DFT results

* monoclinic MoRu$_6$(100) in No. 12, 8.4 Å thick film: r2SCAN electronic DOS in a window of about ±0.2 eV centered on the Fermi energy 1.052 states/eV per atom